| Compound | Case | Method | Remark | Result |
|---|---|---|---|---|
| OH-terminated α-cristobalite SiO2(101) with 4.9 single Si-OH groups per nm² | band of the torsion of OH bonded to Si (one mode per cell) at the reacting site before the step Hf-O-H* + ZrCl4 → Hf-O-ZrCl3* + HCl (earlier: HfCl4 binds at O-H and loses Cl as HCl, then H2O replaces the grafted group's Cl with OH, releasing HCl (three times)), computational cell 1.6 nm² in area | GGA-PBEsol | not checked against measurements; rough, from few k-points | absolute IR intensity A per cell (E ∥ surface, both directions summed) 130 km/mol |
| OH-terminated amorphous InGaZnO4 (6.9 OH nm⁻²) | band of the O-H stretch of hydrogen-bonded OH bonded to Ga and In (one mode per cell) at the reacting site before the step O-H* + O-AlMe2* → (O)2AlMe* + CH4 (earlier: AlMe3 monomer binds at O-H and loses Me as CH4), computational cell 1.2 nm² in area | r2SCAN+rVV10 | not checked against measurements; one small patch, and a learned potential made the glass; noisy force constants | IIR per cell (E ⊥ surface) 9.6 km/mol |